DFT results

According to r²SCAN+rVV10, I-42d AgInTe2(110) on P4mm BaTiO3(210), fit 2 has a work of interfacial separation of 0.727 J/m^2, a d$_{min}$ (film–substrate) of 2.11 angstrom and an interface dipole potential step ΔV of 1.18 eV.
According to HSE06+SOC, the In$_{0.5}$Al$_{0.0625}$Ga$_{0.4375}$As/GaSb$_{0.6875}$As$_{0.3125}$ interface, strained to InP (001) has a conduction-band offset (second layer minus the first layer) of 0.504 eV, a valence-band offset (first layer minus the second layer) of -0.595 eV, a calculated E$_{g}$(first layer) of 0.742 eV and a calculated E$_{g}$(second layer) of 0.652 eV.
At the r²SCAN+rVV10 level, the Rb$_{3}$AuO (100)/BaTe (100) interface shows a work of interfacial separation of 0.564 J/m^2, a d$_{min}$ (film–substrate) of 2.35 angstrom and an interface dipole potential step ΔV of -2.07 eV.
According to r²SCAN+rVV10, the Gd$_{2}$Ti$_{2}$O$_{7}$ (110)/cubic ZrO$_{2}$ (110) interface has a work of interfacial separation of 1.83 J/m^2, a d$_{min}$ (film–substrate) of 1.88 angstrom and an interface dipole potential step ΔV of -0.148 eV.
According to r²SCAN+rVV10, the Pd$_{13}$Te$_{3}$ (100)/cubic TaN (100) interface has a work of interfacial separation of 2.44 J/m^2, a d$_{min}$ (film–substrate) of 2.41 angstrom and a contact potential difference (CPD) of 1.65 eV.
According to r²SCAN+rVV10, the Nb$_{4}$N$_{5}$ (100)/Cu (111) interface, lattice match 3 has a work of interfacial separation of 2.05 J/m^2, a d$_{min}$ (film–substrate) of 1.93 angstrom and a contact potential difference (CPD) of -1.78 eV.
At the r²SCAN+rVV10 level, the ZnIn$_{2}$Se$_{4}$ (100)/ZnSe (110) interface shows a work of interfacial separation of 0.280 J/m^2, a d$_{min}$ (film–substrate) of 2.41 angstrom and an interface dipole potential step ΔV of 0.598 eV.
At the r²SCAN+rVV10 level, the Nb (110)/Sc$_{2}$O$_{3}$ (110) interface shows a d$_{min}$ (film–substrate) of 2.06 angstrom and an interface dipole potential step ΔV of 2.46 eV.